First-principles data

With r²SCAN+rVV10, we obtain for C4H8Cl2CoO2 (space group C2/c) a r.m.s. amplitude of vibration of chlorine parallel to the a axis at 298 K of 0.141 Å, an rms displacement of Cl along the b axis at 298 K of 0.129 Å and an rms vibrational amplitude of chlorine in the c direction at 298 K of 0.131 Å. Calculations on CuMgMn3O8 (space group Cm) with r²SCAN+U and HSE06 yield an elastic stiffness constant C11 of 195 GPa, an elastic stiffness constant C12 of 84.5 GPa, an elastic stiffness constant C13 of 105 GPa, an elastic stiffness constant C22 of 256 GPa, an elastic stiffness constant C23 of 73.3 GPa and an elastic stiffness constant C33 of 227 GPa.